{"formula": "gallium monophosphide", "case": "Te-Si pair (Te_P–Si_Ga), charge 0, atom: Ga with 3 P at 2.33 to 2.35 Å and 1 Te at 2.61 Å, 2.6 Å from the defect", "xc": "PBEsol ΔSCF on r2SCAN geometries", "remark": "such values missed their lab check, which had only other elements; one k-point can split like atoms by about 0.3 eV", "ΔE_B(Ga 2p) relative to the perfect crystal [eV]": 0.09}
{"formula": "amorphous oxide of Ga and Zn in the atomic ratio 5:1", "case": "Ga atom (neighbours O at 1.78, 1.79 and 1.83 Å; H at 1.70 Å; nearest metal Ga at 2.90 Å; 1.7 Å from the defect) at an O vacancy holding one H (charge +1; as H on metal; the missing O was bonded to 2 Ga and 1 Zn; nearest metals Ga at 2.0 Å, Ga at 2.0 Å, Zn at 2.6 Å, Ga at 3.1 Å and Ga at 3.3 Å)", "xc": "LAK ΔSCF on r2SCAN geometries", "remark": "not checked against measurements; a learned potential made the glass; without the cell's charged background, about 0.2 eV higher per unit of positive charge", "Ga 2p binding energy relative to the average for gallium in the defect-free film [eV]": 0.22}